First-principles data

1. Cu3PdSbSe5 [P21]: r2SCAN+rVV10 formation energy per atom -0.26 eV atom⁻¹
2. Ge2 Mn1 Pd1 [P-3m1, trigonal]: DFT-r2SCAN formation energy per atom -0.21 eV atom⁻¹
3. KCN [P41]: DFT-r2SCAN formation energy per atom 0.10 eV atom⁻¹; vs experiment: KCN (Fm-3m): formation enthalpy = -113 kJ/mol (298 K)
4. As5 Ge3 Sc1 [C2/m, monoclinic]: r2SCAN+rVV10 formation energy per atom -0.25 eV atom⁻¹
5. ZrTi3N4 [Cmmm]: DFT-r2SCAN formation energy per atom -1.89 eV atom⁻¹
6. Be16 Co1 Fe3 Si4 [P-43m, cubic]: DFT-r2SCAN formation energy per atom -0.15 eV atom⁻¹
7. C4 Ga5 [C2, monoclinic]: DFT-r2SCAN formation energy per atom 0.04 eV atom⁻¹
8. In2 N4 Zn3 [R3m, rhombohedral]: DFT-r2SCAN formation energy per atom -0.03 eV atom⁻¹
9. B1 F1 Mg1 O2 [Pbca, orthorhombic]: DFT-r2SCAN formation energy per atom -3.06 eV atom⁻¹
10. Sr2YSbO6 [P21/c]: DFT-r2SCAN formation energy per atom -2.94 eV atom⁻¹
11. Mg1 Mo1 N6 W2 [P1, triclinic]: DFT-r2SCAN formation energy per atom -0.48 eV atom⁻¹
12. Mn2MoF7 [C2]: DFT-r2SCAN formation energy per atom -2.74 eV atom⁻¹
13. In2Sn2S5 [C2/m]: r2SCAN+rVV10 formation energy per atom -0.57 eV atom⁻¹
14. Fe2 S5 Sb1 Sc1 [C2/m, monoclinic]: r2SCAN+rVV10 formation energy per atom -0.88 eV atom⁻¹
15. Al2 Mg1 S4 [P4122, tetragonal], no spin: r2SCAN+rVV10 formation energy per atom -1.39 eV atom⁻¹
16. Na2YbMgS3 [Pnma]: DFT-r2SCAN formation energy per atom -1.70 eV atom⁻¹
17. La4 O5 [P-3m1, trigonal]: DFT-r2SCAN formation energy per atom -3.40 eV atom⁻¹
18. Al1 O5 Sr2 Y1 [P4/mmm, tetragonal]: DFT-r2SCAN formation energy per atom -3.30 eV atom⁻¹
19. Cu5FeGa4Rh2O13 [P-6m2]: r2SCAN+U formation energy per atom -1.40 eV atom⁻¹
20. Ge3 Si1 Te5 [P21/c, monoclinic]: r2SCAN+rVV10 formation energy per atom -0.07 eV atom⁻¹
21. ZnAu3GaSe4 [P2]: r2SCAN+rVV10 formation energy per atom -0.26 eV atom⁻¹
22. Ag3 Mg3 Sc4 [P4/mmm, tetragonal]: DFT-r2SCAN formation energy per atom -0.16 eV atom⁻¹
23. As2 Ba3 Fe2 O5 Sc2 [I4/mmm, tetragonal]: DFT-r2SCAN formation energy per atom -2.48 eV atom⁻¹
24. Mg1 Ni5 Sc1 [R3m, rhombohedral]: DFT-r2SCAN formation energy per atom -0.30 eV atom⁻¹